Compound; Space group; Case; Theory; Remark; Surface energy [J/m²]
trigonal Ga3AlPSb3; P3m1; (11-20) slab, 8.4 Å film; DFT (PBEsol); -; 0.48
orthorhombic TaPt; Cmcm; (110) slab, 5.4 Å film; DFT (r2SCAN); -; 2.06
HfNb2Sn; P21/m; (100) surface, 8.5 Å film; MACE-MPA-0 (machine-learned potential); -; 1.80
tetragonal Ba2Ag3Se2S2; I4/mmm; (100) slab, 4.8 Å film; BEEF-vdW; doubtful: it includes the strain energy of another functional's geometry; 0.47
monoclinic Sr2Pt2Sn; C2/c; (100) slab, 9.8 Å film; DFT (PBEsol); -; 0.86
orthorhombic ZrRh8Sb2; Immm; (001) slab, 18.2 Å film; r2SCAN+SOC; doubtful: it includes the strain energy of another functional's geometry; 1.78
rhombohedral SrNiSi2; R3m; (11-20) slab, 9.7 Å film; DFT (PBEsol); -; 0.99
monoclinic NiAu5In4; C2/m; (110) slab, 11.8 Å film; hybrid DFT (HSE06); doubtful: it includes the strain energy of another functional's geometry; 0.73